Within r2SCAN, a neutral N vacancy (site 1 of 2) in Zr5C2N3 (space group I4/mmm) (50-atom cell) is found to have an electronic density of states near the Fermi level (within about 0.4 eV) of 0.257 states/eV per atom.
Within mBEEF, the In_Bi^{×} defect in BiInAu4Sb2 (space group I4/mmm, #139) (32-atom simulation cell) is found to have an electronic density of states near the Fermi level (within about 0.4 eV) of 0.450 states/eV per atom.
A neutral Y vacancy in Y3Ir2In4 (space group P-6) (27-atom cell) was studied in HSE06, where its electronic density of states near the Fermi level (within about 0.4 eV) equals 0.508 states/eV per atom.
Within r²SCAN+SOC, the Pb_Sc defect in Sc2C (space group P-3m1, #164) (1 in every 18 substituted) is found to have an electronic density of states near the Fermi level (within about 0.4 eV) of 0.673 states/eV per atom.
Within r²SCAN+SOC, the V_Sn^{×} defect (site 1 of 2) in Sn3AuPd12 (space group P4/mmm, #123) (32-atom simulation cell) is found to have an electronic density of states near the Fermi level (within about 0.4 eV) of 0.794 states/eV per atom.
A neutral N vacancy in Ti3InN (space group Cmmm) (30-atom cell) was studied in r²SCAN+SOC, where its electronic density of states near the Fermi level (within about 0.4 eV) equals 0.724 states/eV per atom.
The Ag_Ni defect in NiCo2W (space group P4/mmm, #123) (1 in every 8 substituted) was studied in HSE06 (remark: doubtful: the average over energy may be far from the value at the Fermi level itself, and can even change the other way), where its electronic density of states near the Fermi level (within about 0.4 eV) equals 0.519 states/eV per atom.
The Ir_Co defect in Ga4CoCa (space group P2_1/m, #11) (1 in every 4 substituted) was studied in r2SCAN, where its electronic density of states near the Fermi level (within about 0.4 eV) equals 0.468 states/eV per atom.